r2SCAN on HSE06 geometries run on ZB InP, indium–phosphorus divacancy (Va_In–Va_P), charge -1, spin 1/2, about C3v symmetry, nucleus: P with 4 In at 2.53 to 2.61 Å, 2.53 Å from the atom with the most spin, mean of 6 alike (remark: this charge is never the stable one; the isotropic part lacks core polarization) finished: isotropic ³¹P hyperfine coupling constant = 15.8 MHz, dipolar ³¹P hyperfine coupling T (A∥ = A_iso + 2T) = 6.29 MHz
PBEsol on HSE06 geometries run on zincblende GaP, gallium–phosphorus divacancy (Va_Ga–Va_P), charge +2, spin 1, about Cs symmetry, nucleus: P with 3 Ga at 2.35 to 2.36 Å, 3.67 Å from the atom with the most spin, mean of 2 alike (remark: the isotropic part lacks core polarization; in a test radical the isotropic part was over 25% off the all-electron value) finished: isotropic ³¹P hyperfine coupling constant = 195 MHz, dipolar ³¹P hyperfine coupling T (A∥ = A_iso + 2T) = 52.8 MHz